{"compound": "rutile germanium oxide", "space_group": "P42/mnm", "system": "Zn substituting for Ge (ZnGe), net spin moment: 2 μB for charge 0, 1 μB for charge -1, metastable defect configuration for charge 0", "method": "HSE", "remark": "a real capture probably passes through an excited state; from an extrapolated curve; such barriers missed their lab check, and real ones can be far lower", "classical capture barrier from the configuration-coordinate curves (electron capture at charge 0) [eV]": 2.40, "Marcus capture barrier (electron capture at charge 0) [eV]": 1.86, "classical capture barrier from the configuration-coordinate curves (hole capture at charge -1) [eV]": 0.09, "Marcus capture barrier (hole capture at charge -1) [eV]": 0.08}